Computed values

Calculations on a F_O-W_Hf pair in HfZrO4 (space group Pc, No. 7) (polar orthorhombic phase, Hf and Zr in alternate (001) planes, charge +1, spin 1, on the O site with 2 Hf and 1 Zr at a mean 2.11 Å, about C1 symmetry, nucleus: W with 6 O at 2.02 to 2.22 Å and 1 F at 2.14 Å, part of the defect and with the most spin) with PBEsol on HSE06 geometries (remark: transition-metal guests' couplings missed their lab check; the orbital term is left out, and may be large; the isotropic part lacks core polarization) yield a b(¹⁸³W) (hyperfine tensor with A∥ = a + 2b) of 9.36 MHz.
Calculations on a Mg_Hf-W_Hf pair in monoclinic HfO2 (space group P21/c, No. 14) (charge -2, spin 1, about C1 symmetry, nucleus: W with 7 O at 1.96 to 2.22 Å, part of the defect and with the most spin) with DD-PBE0 on HSE06 geometries (remark: transition-metal guests' couplings missed their lab check; the orbital term is left out, and may be large; the isotropic part lacks core polarization) yield a b(¹⁸³W) (hyperfine tensor with A∥ = a + 2b) of 10.4 MHz.